Computed values

Within rev-vdW-DF2, Al(dmap) adsorbed on Al-terminated NiAl(100) (dmap: 1-dimethylamino-2-propoxide) is found to have a sum of net atomic Bader charges over the adsorbate of -0.36 e, a work function shift on adsorption at 1 adsorbate per 1.0 nm² of -1.76 eV and a highest unscaled harmonic adsorbate frequency ω_max of 3037 1/cm.
Within r2SCAN+rVV10, BCl3 on H-terminated Ge(110), all top-layer Ge dangling bonds capped by H (coverage 0.74 per nm², intact) is found to have an adsorbate charge state from Bader charge analysis (net charge, electron gain negative) of -0.02 e and an adsorption-induced change in vacuum level, ΔE_vac of 0.03 eV.